compound; system; functional; remark; result
the reaction Sc(CH3NC(CH3)NCH2)Cp2* → ScCp2* + CH3NC(CH3)NCH2* on Al/Sc-terminated Al3Sc(111); -; harmonic transition-state theory on RPBE//rev-vdW-DF2; the barrier may be far too high, as the path may not begin at the reactant's lowest pose; "decadic logarithm of the forward rate coefficient in s⁻¹ at 200 °C -1.2; decadic logarithm of the forward rate coefficient in s⁻¹ at 300 °C 1.0; decadic logarithm of the forward rate coefficient in s⁻¹ at 400 °C 2.5; log₁₀(k_−1/s⁻¹), reverse step, per site with θ = 1 for each reacting adsorbate, T = 300 °C 2.1"
CH3NCH* → CH2NCH* + H* on the Si-terminated TaSi2(10-12) surface; -; harmonic transition-state theory on r2SCAN+rVV10//rev-vdW-DF2; the same calculation in rev-vdW-DF2 missed its lab check on barriers; "decadic logarithm of the forward rate coefficient in s⁻¹ at 200 °C 0.2; decadic logarithm of the forward rate coefficient in s⁻¹ at 300 °C 2.4; decadic logarithm of the forward rate coefficient in s⁻¹ at 400 °C 4.0"
reaction CH3C(CH)CC(CH)CH3* + O* → CH3C(C)CC(CH)CH3* + OH* on the Ru(10-11) surface; -; harmonic transition-state theory on rev-vdW-DF2; "this method missed its lab check on barriers; close to its periodic image, so may depend on the cell's size"; "log10 k_fwd (s⁻¹ per site, unit coverages) at 200 °C 0.7; log10 k_fwd (s⁻¹ per site, unit coverages) at 300 °C 2.9; log10 k_fwd (s⁻¹ per site, unit coverages) at 400 °C 4.5; log₁₀(k_−1/s⁻¹), reverse step, per site with θ = 1 for each reacting adsorbate, T = 300 °C 4.9"
elementary step Ti(CH3)2(ads) + H(ads) → Ti(CH3)(ads) + CH4(ads) on C54-TiSi2(111) with Si termination; -; harmonic transition-state theory on r2SCAN+rVV10//rev-vdW-DF2; "the same calculation in rev-vdW-DF2 missed its lab check on barriers; a lower path, on which other bonds change too, may exist"; "log10 k_fwd (s⁻¹ per site, unit coverages) at 200 °C 4.5; log10 k_fwd (s⁻¹ per site, unit coverages) at 300 °C 6.1; log10 k_fwd (s⁻¹ per site, unit coverages) at 400 °C 7.2; log₁₀(k_−1/s⁻¹), reverse step, per site with θ = 1 for each reacting adsorbate, T = 300 °C -1.1"
C6* chain cleavage to CCCCC* and C* on Rh(211); chain-C6: a chain of bare carbon atoms; harmonic transition-state theory on r2SCAN+rVV10//rev-vdW-DF2; "the same calculation in rev-vdW-DF2 missed its lab check on barriers; the slab's lower magnetic state isn't used"; "decadic logarithm of the forward rate coefficient in s⁻¹ at 200 °C 1.6; decadic logarithm of the forward rate coefficient in s⁻¹ at 300 °C 3.7; decadic logarithm of the forward rate coefficient in s⁻¹ at 400 °C 5.1; log₁₀(k_−1/s⁻¹), reverse step, per site with θ = 1 for each reacting adsorbate, T = 300 °C -0.4"
reaction dmap* → CH3N(CH3)CH2C(CH3)O* + H* on Al/Ni-terminated NiAl(110); dmap: 1-dimethylamino-2-propoxide; harmonic transition-state theory on rev-vdW-DF2; this method missed its lab check on barriers; "decadic logarithm of the forward rate coefficient in s⁻¹ at 200 °C 1.7; decadic logarithm of the forward rate coefficient in s⁻¹ at 300 °C 3.6; decadic logarithm of the forward rate coefficient in s⁻¹ at 400 °C 5.0; log₁₀(k_−1/s⁻¹), reverse step, per site with θ = 1 for each reacting adsorbate, T = 300 °C 7.7"
hydrogen transfer from adsorbed SiHCl3 to the Si-terminated (10-11) surface of hexagonal MoSi2 to form adsorbed SiCl3; -; harmonic transition-state theory on optB88-vdW//rev-vdW-DF2; "the same calculation in rev-vdW-DF2 missed its lab check on barriers; DFT didn't follow the whole path"; "decadic logarithm of the forward rate coefficient in s⁻¹ at 200 °C 8.3; decadic logarithm of the forward rate coefficient in s⁻¹ at 300 °C 8.9; decadic logarithm of the forward rate coefficient in s⁻¹ at 400 °C 9.4; log₁₀(k_−1/s⁻¹), reverse step, per site with θ = 1 for each reacting adsorbate, T = 300 °C 4.0; log10 of the probability of reaction per surface impingement from the gas at 300 °C -2.8"
cleavage of the bond between Al and the N(CH3)2 ligand in Al(N(CH3)2)F* yielding AlF* and N(CH3)2* on Al-terminated γ-TiAl(110); -; harmonic transition-state theory on rev-vdW-DF2; this method missed its lab check on barriers; "decadic logarithm of the forward rate coefficient in s⁻¹ at 200 °C 4.1; decadic logarithm of the forward rate coefficient in s⁻¹ at 300 °C 5.7; decadic logarithm of the forward rate coefficient in s⁻¹ at 400 °C 6.9; log₁₀(k_−1/s⁻¹), reverse step, per site with θ = 1 for each reacting adsorbate, T = 300 °C 8.9"
CHNH2* → CNH2* + H* on Al/Co-terminated CoAl(110); -; harmonic transition-state theory on r2SCAN+rVV10//rev-vdW-DF2; "the same calculation in rev-vdW-DF2 missed its lab check on barriers; the saddle is mainly another motion than the bond's breaking; the slab's lower magnetic state isn't used"; "decadic logarithm of the forward rate coefficient in s⁻¹ at 200 °C 10.9; decadic logarithm of the forward rate coefficient in s⁻¹ at 300 °C 11.3; decadic logarithm of the forward rate coefficient in s⁻¹ at 400 °C 11.6; log₁₀(k_−1/s⁻¹), reverse step, per site with θ = 1 for each reacting adsorbate, T = 300 °C 0.2"
reaction Ta(CH3)3Cl* + AlH3Cl* → TaH(CH3)3Cl* + AlH2Cl* on the Al-terminated Al3Ta(110) surface; -; harmonic transition-state theory on RPBE//rev-vdW-DF2; -; "log10 k_fwd (s⁻¹ per site, unit coverages) at 200 °C 5.8; log10 k_fwd (s⁻¹ per site, unit coverages) at 300 °C 7.1; log10 k_fwd (s⁻¹ per site, unit coverages) at 400 °C 8.1; log₁₀(k_−1/s⁻¹), reverse step, per site with θ = 1 for each reacting adsorbate, T = 300 °C 6.8"
OOH* dissociation to OH* + O* at the (111) surface of copper; -; harmonic transition-state theory on r2SCAN+rVV10//rev-vdW-DF2; the same calculation in rev-vdW-DF2 missed its lab check on barriers; "decadic logarithm of the forward rate coefficient in s⁻¹ at 200 °C 12.8; decadic logarithm of the forward rate coefficient in s⁻¹ at 300 °C 12.8; decadic logarithm of the forward rate coefficient in s⁻¹ at 400 °C 12.8; log₁₀(k_−1/s⁻¹), reverse step, per site with θ = 1 for each reacting adsorbate, T = 300 °C -12.6"
CH2CN* dissociation to CHCN* + H* at the (110) surface of tungsten; -; harmonic transition-state theory on rev-vdW-DF2; this method missed its lab check on barriers; "decadic logarithm of the forward rate coefficient in s⁻¹ at 200 °C 6.1; decadic logarithm of the forward rate coefficient in s⁻¹ at 300 °C 7.2; decadic logarithm of the forward rate coefficient in s⁻¹ at 400 °C 8.1; log₁₀(k_−1/s⁻¹), reverse step, per site with θ = 1 for each reacting adsorbate, T = 300 °C 4.1"
reaction MoCl4* + Al* → MoCl3* + AlCl* on the Mo(110) surface; -; harmonic transition-state theory on optB88-vdW//rev-vdW-DF2; "the same calculation in rev-vdW-DF2 missed its lab check on barriers; the saddle is only one stage's, and another may be higher; DFT didn't follow the whole path"; "log10 k_fwd (s⁻¹ per site, unit coverages) at 200 °C 7.2; log10 k_fwd (s⁻¹ per site, unit coverages) at 300 °C 8.3; log10 k_fwd (s⁻¹ per site, unit coverages) at 400 °C 9.0; log₁₀(k_−1/s⁻¹), reverse step, per site with θ = 1 for each reacting adsorbate, T = 300 °C 12.2"
the reaction SiCH3* → CH3* + Si* on Ir(111); -; harmonic transition-state theory on RPBE//rev-vdW-DF2; -; "decadic logarithm of the forward rate coefficient in s⁻¹ at 200 °C -5.3; decadic logarithm of the forward rate coefficient in s⁻¹ at 300 °C -2.2; decadic logarithm of the forward rate coefficient in s⁻¹ at 400 °C 0.0; log₁₀(k_−1/s⁻¹), reverse step, per site with θ = 1 for each reacting adsorbate, T = 300 °C 6.3"
the reaction Ir(EtCp)(cod)* → Ir(cyclo[CH2CH2CHCHCH2CHCHCH])(EtCp)* + H* on Al/Ir-terminated IrAl(110); cod: 1,5-cyclooctadiene; harmonic transition-state theory on RPBE//rev-vdW-DF2; the reactant is unbound in this method, so this means little; "decadic logarithm of the forward rate coefficient in s⁻¹ at 200 °C 7.3; decadic logarithm of the forward rate coefficient in s⁻¹ at 300 °C 8.3; decadic logarithm of the forward rate coefficient in s⁻¹ at 400 °C 9.0"
Ta((CH3)3CNH)(NH)(ad) → Ta(NH)(ad) + (CH3)3CNH(ad) (ε-TaN(10-11) slab, N termination); -; harmonic transition-state theory on optB88-vdW//rev-vdW-DF2; the same calculation in rev-vdW-DF2 missed its lab check on barriers; "decadic logarithm of the forward rate coefficient in s⁻¹ at 200 °C 5.1; decadic logarithm of the forward rate coefficient in s⁻¹ at 300 °C 6.4; decadic logarithm of the forward rate coefficient in s⁻¹ at 400 °C 7.4; log₁₀(k_−1/s⁻¹), reverse step, per site with θ = 1 for each reacting adsorbate, T = 300 °C 6.6"